{"compound": "hexafluorobutadiene adsorbed on Si(111), with one CH3 on each top Si atom", "system": "molecular adsorption, coverage 0.87 nm⁻²", "method": "r²SCAN+rVV10", "surface preparation energy (distortion to the adsorption geometry) [eV]": 0.00, "E(adsorbate in adsorbed geometry) − E(relaxed free adsorbate) [eV]": 0.01, "interaction energy of the strained adsorbate and surface in the distortion/interaction analysis [eV]": -0.38, "E_ads,nl (nonlocal dispersion part of the adsorption energy) [eV]": -0.26}